In2Cd2Li2Te5Se [P1, #1] by r2SCAN+D4 → heat of formation -0.73 eV per atom
tetragonal TlS [I4/mcm] by DFT-r2SCAN → heat of formation -0.33 eV per atom [experimental value: formation enthalpy = -52.72 kJ/mol (298 K)]
AgSeO3 [P21/m], sheet, 1 layer by MACE-MPA-0 (machine-learned potential) (remark: doubtful: it includes the strain energy of another functional's geometry) → heat of formation -0.57 eV per atom
Mn2Cr6Co [Immm] by DFT-PBEsol → heat of formation 0.08 eV per atom
GaPOS3 [P1, #1] by DFT-r2SCAN → heat of formation -0.93 eV per atom
Ga2Ni3Ba [P-1, #2] by vdW-DF (remark: doubtful: it includes the strain energy of another functional's geometry) → heat of formation -0.27 eV per atom
La3GeN [P4/mbm, #127] by DFT-r2SCAN → heat of formation -1.05 eV per atom
Hg3Cd3SeTe5 [P3m1, #156] by DFT-PBEsol → heat of formation -0.26 eV per atom